Simulation summary

AgSbSe2S [No. 36]
functional: MACE-MPA-0 (machine-learned potential)
remark: doubtful: the cell and its end members may not have kept one structure
enthalpy of mixing ΔH_mix from the Cmcm end members AgSbSe3 and AgSbS3: 19.05 meV atom⁻¹

ordered AgSbSe1.5S1.5 [No. 8]
functional: r²SCAN
remark: doubtful: the cell and its end members may not have kept one structure
enthalpy of mixing ΔH_mix from the Cmcm end members AgSbSe3 and AgSbS3: 8.986 meV atom⁻¹